According to r2SCAN+rVV10, RbNaIn2Te4 (I422) has a formation energy of -0.80 eV per atom.